At the r²SCAN-D4/SMD//B3LYP-D4 level, the aqueous cleavage of the Si-O bond of Si(OSiH3)2(CH3)-OSiH3 (a cluster model of a low-k organosilicate) by H2O2 (keeping its O-O bond) (extra explicit waters: 3, etchant: 1 M, mechanism: associative) (remark: this method missed its lab check) shows a Gibbs energy of activation at 25 °C taken as the largest increase from the reactants or any preceding minimum of 96.6 kJ mol⁻¹ and a decadic logarithm of the Eyring–Polanyi rate per bond in s⁻¹ at 25 °C with etchant at 1 mol dm⁻³ of -4.1.

At the PBE0-D3(BJ)/SMD//B3LYP-D4 level, the cleavage of the Si–O bond in Si(OH)<sub>3</sub>-OH by aqueous H<sub>2</sub>PO<sub>4</sub>⁻ (extra explicit waters: 3, etchant: 1 M, mechanism: associative) (remark: this method missed its lab check) shows a Gibbs energy of activation at 25 °C taken as the largest increase from the reactants or any preceding minimum of 55.8 kJ mol⁻¹ and a decadic logarithm of the Eyring–Polanyi rate per bond in s⁻¹ at 25 °C with etchant at 1 mol dm⁻³ of 3.0.

At the r²SCAN-D4/SMD//B3LYP-D4 level, HF-mediated Ge–O bond scission in the SiGe model cluster GeH<sub>2</sub>(SiH<sub>3</sub>)-OH in water (extra explicit waters: 3, etchant: 1 M, mechanism: associative) (remark: this method missed its lab check) shows a Gibbs energy of activation at 25 °C taken as the largest increase from the reactants or any preceding minimum of 50.9 kJ mol⁻¹ and a decadic logarithm of the Eyring–Polanyi rate per bond in s⁻¹ at 25 °C with etchant at 1 mol dm⁻³ of 3.9.

At the DLPNO-CCSD(T)/CBS//B3LYP-D4 plus ωB97M-V/SMD solvation level, the aqueous oxidation of the Si-Si bond of SiH3-SiH3 (a cluster model of silicon) by H2O2 with NH3 (extra explicit H2O: 3, etchant: 1 M and preassociated, oxidation: multistep) (remark: this method missed its lab check) shows a Gibbs energy of activation at 25 °C taken as the largest increase from the reactants or any preceding minimum of 81.6 kJ mol⁻¹ and a log₁₀(k<sub>TST</sub>/s⁻¹) per bond (25 °C, [preassociated etchant] = 1 M) of -1.5.

According to ωB97M-V/C-PCM//B3LYP-D4, the aqueous cleavage of the Si-N bond of Si(CH3)(NH2)2-NHSiH3 (a cluster model of SiCN) by water (3 further explicit waters, in pure water, associative path) (remark: this method missed its lab check; ωB97M-V's Si-N barriers are far below those from measured etch rates) has a Gibbs energy of activation at 25 °C taken as the largest increase from the reactants or any preceding minimum of 81.4 kJ mol⁻¹ and a log10 of the pseudo-first-order Eyring rate constant per bond in s⁻¹ at 25 °C in pure water of -1.5.

According to r²SCAN-D4/SMD//B3LYP-D4, H<sub>3</sub>PO<sub>4</sub>-mediated Si–N bond scission in the SiCN model cluster Si(NH<sub>2</sub>)<sub>3</sub>-NHSi(CH<sub>3</sub>)<sub>3</sub> in water (extra explicit waters: 3, etchant: 1 M, mechanism: associative) (remark: this method missed its lab check; probably overstates the barrier, as another protonated group would leave first; ωB97M-V's Si-N barriers are far below those from measured etch rates) has a Gibbs energy of activation at 25 °C taken as the largest increase from the reactants or any preceding minimum of 46.2 kJ mol⁻¹ and a decadic logarithm of the Eyring–Polanyi rate per bond in s⁻¹ at 25 °C with etchant at 1 mol dm⁻³ of 4.7.

According to r²SCAN-D4/SMD//B3LYP-D4, the aqueous hydrolysis of the Si-O bond of Si(NH<sub>2</sub>)<sub>3</sub>-OSiH<sub>3</sub> (SiON cluster model) assisted by H<sub>3</sub>PO<sub>4</sub> (extra explicit waters: 3, etchant: 1 M, mechanism: associative) (remark: this method missed its lab check; probably overstates the barrier, as another protonated group would leave first) has a ΔG‡ at 25 °C (maximum rise in G from the reactants or any prior on- or off-path minimum) of 92.8 kJ mol⁻¹ and a decadic logarithm of the Eyring–Polanyi rate per bond in s⁻¹ at 25 °C with etchant at 1 mol dm⁻³ of -3.5.

According to LC-ωPBE-D3(BJ)/SMD//B3LYP-D4, neutral Si–O bond hydrolysis in Si(OH)<sub>3</sub>–OSiH<sub>3</sub> (SiO<sub>2</sub> cluster model) in water (no further explicit waters, etchant at 1 mol/L, associative path) (remark: this method missed its lab check) has a Gibbs energy of activation at 25 °C taken as the largest increase from the reactants or any preceding minimum of 142.9 kJ mol⁻¹ and a log10 of the pseudo-first-order Eyring rate constant per bond in s⁻¹ at 25 °C in pure water of -12.2.

At the ωB97M-V/C-PCM//B3LYP-D4 level, the aqueous cleavage of the Si-Cl bond of Si(OH)3-Cl by F⁻ (3 further explicit waters, etchant at 1 mol/L, an alternative to the lowest path found, direct path with no adduct) (remark: this method missed its lab check) shows a Gibbs energy of activation at 25 °C taken as the largest increase from the reactants or any preceding minimum of 28.2 kJ mol⁻¹.

At the r²SCAN-D4/SMD//B3LYP-D4 level, the aqueous cleavage of the Sn-O bond of Sn(OH)3-OSn(OH)2CH3 (a cluster model of a tin-oxo resist) by HF2⁻ (microsolvated by 3 extra waters, 1 mol/L etchant, metal binds the entering ligand first) (remark: this method missed its lab check; another path, with a much lower barrier, may be taken instead; the metal has fewer neighbors than in many solids, so may react far more easily than its film; the metal may hold too few waters; ωB97M-V's barriers on metals are below measured ones; forms with a further bridge, which can be much lower, were left out) shows a Gibbs energy of activation at 25 °C taken as the largest increase from the reactants or any preceding minimum of 39.7 kJ mol⁻¹ and a decadic logarithm of the Eyring–Polanyi rate per bond in s⁻¹ at 25 °C with etchant at 1 mol dm⁻³ of 5.8.

At the ωB97M-V/SMD//B3LYP-D4 level, the aqueous-phase peracetic acid oxidation of the Ge-Si bond in a Ge(SiH<sub>3</sub>)F<sub>2</sub>-SiH<sub>3</sub> cluster representing SiGe (with 3 extra water molecules treated explicitly, 1 mol L⁻¹ etchant, oxidation via a multistep mechanism) (remark: this method missed its lab check; ωB97M-V's barriers for Ge and SiGe are far above those from measured etch rates) shows a Gibbs energy of activation at 25 °C taken as the largest increase from the reactants or any preceding minimum of 63.4 kJ mol⁻¹, a decadic logarithm of the Eyring–Polanyi rate per bond in s⁻¹ at 25 °C with etchant at 1 mol dm⁻³ of 1.7 and a log_10 of the per-bond second-order Eyring rate constant (M⁻¹ s⁻¹) at 25 °C in the dilute limit of 1.7.

At the ωB97M-V/C-PCM//B3LYP-D4 level, the Si-N cleavage reaction in silicon nitride wet etching by aqueous H<sub>2</sub>PO<sub>4</sub>⁻ (model cluster Si(NHSiH<sub>3</sub>)<sub>2</sub>F-NHSiH<sub>3</sub>) (extra explicit waters: 3, etchant: 1 M, mechanism: associative) (remark: this method missed its lab check; ωB97M-V's Si-N barriers are far below those from measured etch rates) shows a Gibbs energy of activation at 25 °C taken as the largest increase from the reactants or any preceding minimum of 36.7 kJ mol⁻¹ and a decadic logarithm of the Eyring–Polanyi rate per bond in s⁻¹ at 25 °C with etchant at 1 mol dm⁻³ of 6.4.

At the r²SCAN-D4/SMD//B3LYP-D4 level, hydrolysis of the Si–N bond in the silicon nitride cluster model Si(NH2)3-NHSi(OH)3 by water in aqueous solution (associative reaction in pure water with 3 more waters included explicitly) (remark: this method missed its lab check; probably overstates the barrier, as another protonated group would leave first; ωB97M-V's Si-N barriers are far below those from measured etch rates) shows a ΔG‡ at 25 °C (maximum rise in G from the reactants or any prior on- or off-path minimum) of 49.2 kJ mol⁻¹ and a log10 of the pseudo-first-order Eyring rate constant per bond in s⁻¹ at 25 °C in pure water of 4.2.

According to LC-ωPBE-D3(BJ)/SMD//B3LYP-D4, the aqueous cleavage of the Si-H bond of Si(OSiH3)3-H (a cluster model of silicon's native oxide) by water (helped by ethylenediamine) (3 further explicit waters, etchant at 1 mol/L, associative path) (remark: this method missed its lab check) has a Gibbs energy of activation at 25 °C taken as the largest increase from the reactants or any preceding minimum of 65.6 kJ mol⁻¹ and a decadic logarithm of the Eyring–Polanyi rate per bond in s⁻¹ at 25 °C with etchant at 1 mol dm⁻³ of 1.3.

At the r²SCAN-D4/SMD//B3LYP-D4 level, Si-O bond breaking (silylated oxide or low-k film cluster: Si(CH<sub>3</sub>)<sub>3</sub>-OSi(OH)<sub>3</sub>, etching species: NH<sub>2</sub>O⁻, solvent: water) (extra explicit waters: 3, etchant: 1 M, mechanism: associative) (remark: this method missed its lab check) shows a Gibbs energy of activation at 25 °C taken as the largest increase from the reactants or any preceding minimum of 97.5 kJ mol⁻¹ and a decadic logarithm of the Eyring–Polanyi rate per bond in s⁻¹ at 25 °C with etchant at 1 mol dm⁻³ of -4.3.

According to ωB97M-V/C-PCM//B3LYP-D4, the aqueous cleavage of the Si-O bond of SiF2-O in the ring SiF2O(SiH2O)4 (a cluster model of SiO2) by water (helped by H3PO4) (extra explicit waters: 3, etchant: 1 M, mechanism: associative) (remark: this method missed its lab check) has a Gibbs energy of activation at 25 °C taken as the largest increase from the reactants or any preceding minimum of 70.3 kJ mol⁻¹ and a decadic logarithm of the Eyring–Polanyi rate per bond in s⁻¹ at 25 °C with etchant at 1 mol dm⁻³ of 0.5.